DFT results

formula	symmetry	system	measured	functional	result
Ca2V3S5	P42/m	-	-	r²SCAN	formation energy -1.6 eV atom⁻¹
YbKSi2O6	C2/c, no. 15	-	-	r²SCAN	formation energy -3.1 eV atom⁻¹
NpCaF6	P-6m2, no. 187	-	-	r²SCAN	calculated density 6.59 g cm⁻³; E_hull (compound itself excluded from the hull) 121 meV atom⁻¹; cohesive energy 5.46 eV atom⁻¹
Bi2PbTi3	P-6m2, no. 187	-	-	r²SCAN	formation energy -0.2 eV atom⁻¹
ScAgSe2	R3m, no. 160	-	-	HSE06	calculated energy band gap 1.7 eV
FeSbO4	I41md, no. 109	start: HSE06	-	G₀W₀@HSE06	G0W0 quasiparticle band gap with an HSE06 starting point 3.47 eV; smallest direct QP gap between same-spin bands from one-shot GW on HSE06 3.88 eV; spin splitting of the conduction band edge (HSE06+G0W0) 0.00 eV; valence band edge spin splitting (HSE06+G0W0) 0.00 eV
HfSiO4	I41/amd, no. 141	-	density = 6.97 g/cm³ (hafnon, calculated from X-ray cell, synthetic)	r²SCAN	calculated density 6.97 g cm⁻³; E_hull (compound itself excluded from the hull) -41 meV atom⁻¹; cohesive energy 7.19 eV atom⁻¹
Cu3Cs3Sb2	R-3m, no. 166	-	-	HSE06	calculated smallest valence-to-conduction band separation at the same k-point 1.94 eV